Crystal & Symmetry & Theory & Result \\
\hline
Ba3GeO5 & P4/ncc & r2SCAN + spin-orbit coupling & valence-band spin splitting 0.00 meV; VB spin-splitting coefficient α 0.00 eV Å; spin splitting of the conduction band 0.00 meV; conduction-band spin-splitting coefficient α 0.00 eV Å \\
BeNa$_{2}$SiO$_{4}$ & P2$_{1}$/c & r2SCAN + spin-orbit coupling & valence-band spin splitting 0.00 meV; VB spin-splitting coefficient α 0.00 eV Å; spin splitting of the conduction band 0.00 meV; conduction-band spin-splitting coefficient α 0.00 eV Å \\
YKGeSe$_{3}$ & P2$_{1}$/m & r2SCAN + spin-orbit coupling & valence-band spin splitting 0.00 meV; VB spin-splitting coefficient α 0.00 eV Å; spin splitting of the conduction band 0.00 meV; conduction-band spin-splitting coefficient α 0.00 eV Å \\
C15H15BF4N2 & P21 & r2SCAN + spin-orbit coupling & valence-band spin splitting 0.00 meV; spin splitting of the conduction band 0.00 meV \\
C$_{8}$H$_{12}$Br$_{2}$O & P$\bar{1}$ & r2SCAN + spin-orbit coupling & valence-band spin splitting 0.00 meV; VB spin-splitting coefficient α 0.00 eV Å; spin splitting of the conduction band 0.00 meV; conduction-band spin-splitting coefficient α 0.00 eV Å \\
thorium nitride bromide & P4/nmm & r2SCAN + spin-orbit coupling & valence-band spin splitting 0.00 meV; VB spin-splitting coefficient α 0.00 eV Å; spin splitting of the conduction band 0.00 meV; conduction-band spin-splitting coefficient α 0.00 eV Å \\
Mg$_{2}$NaKCl$_{6}$ & C2/c & r2SCAN + spin-orbit coupling & valence-band spin splitting 0.00 meV; VB spin-splitting coefficient α 0.00 eV Å; spin splitting of the conduction band 0.00 meV; conduction-band spin-splitting coefficient α 0.00 eV Å \\
Al$_{2}$AuAgTe$_{4}$ & I$\bar{4}$2m & r2SCAN + spin-orbit coupling & valence-band spin splitting 2 meV; VB spin-splitting coefficient α 0.19 eV Å; spin splitting of the conduction band 5 meV; conduction-band spin-splitting coefficient α 0.46 eV Å \\
Na6Po2O & P-3m1 & r2SCAN + spin-orbit coupling & valence-band spin splitting 0.00 meV; VB spin-splitting coefficient α 0.00 eV Å; spin splitting of the conduction band 0.00 meV; conduction-band spin-splitting coefficient α 0.00 eV Å \\
ZnNa$_{2}$Si$_{3}$O$_{8}$ & P2$_{1}$ & r2SCAN + spin-orbit coupling & valence-band spin splitting 0.00 meV; spin splitting of the conduction band 0.00 meV \\
Bi$_{2}$OF$_{4}$ & C2/c & r2SCAN + spin-orbit coupling & valence-band spin splitting 0.00 meV; VB spin-splitting coefficient α 0.00 eV Å; spin splitting of the conduction band 0.00 meV; conduction-band spin-splitting coefficient α 0.00 eV Å \\
SrSe3 & Pc & r2SCAN + spin-orbit coupling & valence-band spin splitting 4 meV; VB spin-splitting coefficient α 0.12 eV Å; spin splitting of the conduction band 0.00 meV; conduction-band spin-splitting coefficient α 0.29 eV Å \\